Task: estimate the PBEsol on r²SCAN geometries result for Zr on Cu's site at the intrinsic stacking fault on (111) in Cu (space group Fm-3m) (remark: not checked against measurements).
Answer: E$_{seg}$ at the site nearest the fault plane, negative for binding -0.034 eV

Task: estimate the PBE0-D3(BJ)//ωB97X-D3(BJ) result for the gas-phase dissociative ionization e⁻ + tBuCOOH → (CH3)3CCO + OH⁺ + 2 e⁻ (parent molecule: pivalic acid).
Answer: thermochemical onset at 0 K 17.51 eV